Simulation summary

Sr3AuN [Pm-3m] was studied in r2SCAN+SOC, where its D(E) averaged from about 0.2 eV below to about 0.2 eV above E_F equals 0.497 states/eV per atom.